Crystal, Case, Method, Remark, Molecular adsorption energy (negative if bound) [eV]
amorphous SiO2 with 4.1 OH/nm², "tricarbonyl(cycloheptatriene)molybdenum adsorbed on a full inhibitor layer of (dimethylamino)trimethylsilane (bound by SiMe3(NMe2) + H* → SiC3H9* + C2H7N; 2.8 per nm²), slab cell with a surface area of 1.45 nm²", optB88-vdW//r²SCAN+rVV10, not checked against measurements; one patch of a glass that a learned potential made; the slab has a lower form, -0.83